Calculated properties

Q: What does transition-state theory with Eckart tunneling on ωB97M-V//ωB97X-D3(BJ) give for the gas-phase abstraction Si(CH3)3(N(CH3)2) + NH2 → Si(CH3)3(N(CH2)(CH3)) + NH3?
A: The log10(k∞/k_coll) at 100 °C is -5.7, the log10(k∞/k_coll) at 200 °C is -5.4, the log10(k∞/k_coll) at 300 °C is -5.2 and the log10(k∞/k_coll) at 400 °C is -5.1.